Simulation summary

Calculations on C on Si's site next to a vacancy of Si in diamond cubic Si (space group Fd-3m) (net spin 1 μB at charge -1 and 0 μB at charge -2) with DFT-HSE06 (remark: the spin is unsure; such energies were too low in their lab check) yield a vertical photoionization energy for electron emission from charge state -2 of 0.41 eV and a classical (Franck-Condon) emission energy for radiative hole capture at charge -2 of 0.73 eV. With HSE06 on r2SCAN geometries, we obtain for an In atom (bonded to 5 O at 2.08 to 2.18 Å) in amorphous InGaZnO4 generated with a cooling rate of 270 K/ps (undefected host, quenched structure no. 5) (remark: such values missed their lab check, which had only other elements; a learned potential made the glass) a QCC C_Q for In-115 of 233 MHz. Calculations on boron incorporated on the zirconium sublattice (B_Zr) in baddeleyite (ZrO2) (q = -1, B relaxed off-site to a vacancy–interstitial-like geometry, no electron–phonon scattering, defect density 1e20 cm⁻³, isotropic average) with PBEsol (partly with r2SCAN force constants) + T-matrix and Boltzmann transport (remark: the same calculation in r2SCAN missed its lab check on dopants that give free carriers; the defect's scattering is probably a little low; the host's anharmonic force constants fit less well than usual) yield a κ_ph at 300 K for a 20 nm phonon-boundary scattering length of 4.30 W/(m·K), a κ_ph at 300 K for a 100 nm phonon-boundary scattering length of 5.95 W/(m·K) and a κ_ph at 300 K for a 1000 nm phonon-boundary scattering length of 7.67 W/(m·K). Calculations on a hydrogen interstitial defect (H_i) in WSi2 (space group I4/mmm) with DFT-PBEsol (remark: not checked against measurements) yield a formation energy above that of the most favorable H site, at the W-rich extreme where the formation energy of a native defect falls to zero of 1.27 eV, a formation energy above that of the most favorable H site, at the Si-rich extreme where the formation energy of a native defect falls to zero of 0.62 eV and a formation energy above that of the most favorable H site, for chemical potentials at the middle of their allowed range of 0.00 eV.